DFT results

formula	space group	functional	r2SCAN electron mean free path at room temperature [nm]
CsCl-type rhodium aluminide	-	phonons alone in r²SCAN, at 300 K	58.9
Ta10NbPd	P4/mmm	phonons alone in r²SCAN, at 300 K	3.8
ReRh	Pnma	phonons alone in r²SCAN, at 300 K	7.4